Calculated properties

aqueous [CuF(H2O)5]²⁺, octahedral, triplet by ωB97M-V/SMD//B3LYP-D4 with no outer waters → intrinsic atomic orbital (IAO) charge of the Cu atom 1.81 e, IAO charge on the F ligand -0.66 e, mean IAO fragment charge per aquo ligand 0.17 e, maximum hydrogen IAO charge 0.455 e, spin population at the Cu center 1.13